At the B3LYP-D4/C-PCM with no outer waters level, the [Co(C<sub>6</sub>H<sub>5</sub>O<sub>3</sub>)(H<sub>2</sub>O)<sub>4</sub>]⁺ cation in water (octahedral, quartet, ligand bound by 1 carbonyl O and 1 phenolic O; ligand, in any protonation state: maltolate) shows a bond length from Co to the ligand's phenolic O of 2.020 Å, a bond length from Co to the ligand's carbonyl O of 2.094 Å, a shortest cobalt–water bond length of 2.137 angstrom and a length of the longest cobalt–water bond of 2.178 angstrom.